Computed values

DFT-r2SCAN predicts that RuOsAl₂ (space group Fm3̄m) has an energy width ΔE of the transparent range above the lowest plasmon resonance of 0.00 eV, a hyperbolic window width ΔE of 0.00 eV, a CIELAB chroma of 44, a L* of 70, a color coordinate a* of 41 and a colour coordinate b* of 17. DFT-HSE06 gives Sr2YSbO6 (space group Fm-3m) an average volume per atom of 14.3 Å3/atom. DFT-r2SCAN gives TlCu₃S₂ (space group C2/m) a net magnetic moment μ of 0.00 μB/atom. r2SCAN+rVV10 predicts that AcBrF₂ (space group R3̄m) has a net magnetic moment μ of 0.00 μB/atom. r2SCAN, Reuss's bound at 300 K gives Ag₇Sn (space group Fm3̄m) a r2SCAN-calculated K_Reuss at 300 K of 86.4 GPa. DFT-r2SCAN gives KSr₃Mg₄Rh₂ (space group Pm) a formation energy from the elements of -0.21 eV atom⁻¹. r2SCAN+rVV10 predicts that TaOBr₂ (space group C2/m) has a net magnetic moment μ of 0.00 μB/atom. DFT-r2SCAN predicts that Ru₂VGa (space group I4/mmm) has a computed band gap of 0.00 eV. DFT-r2SCAN predicts that Mg2FeRuB2 (space group F222) has an average volume per atom of 12.4 Å3/atom. Boltzmann equation in PET-MAD, on a structure that the potential relaxed and DFT didn't predicts that Sr3Cu2(CN2)N2 (space group P-4m2) (temperature: 300) has a MLIP-BTE ⟨κ_lat⟩ at 300 K of 3.46 W m-1 K-1, a lattice thermal conductivity along the most conductive direction at 300 K from the Boltzmann transport equation with a machine-learned potential of 4.72 W m-1 K-1, a phonon thermal conductivity κph in the direction where it is lowest, from the Boltzmann equation with an ML potential at 300 K of 0.93 W m-1 K-1, a MLIP-based Boltzmann-transport lattice thermal conductivity anisotropy (highest/lowest direction) at 300 K of 5.10, an isotropic average of κl at 300 K in the absence of isotopic disorder (MLFF-based Boltzmann transport calculation) of 3.53 W m-1 K-1 and an average phonon broadening relative to mode frequency at 300 K from the BTE with a machine-learning force field of 4.4 %. DFT-r2SCAN predicts that LaBeAlSi₂ (space group P3m1) has an average volume per atom of 20.6 Å3/atom. DFT-r2SCAN predicts that Ca₃Sb (space group P6₃/m) has a crystal density of 2.83 g/cm^3, a formation energy with respect to competing phases of 157 meV per atom and a DOS at EF of 0.46 per eV per atom.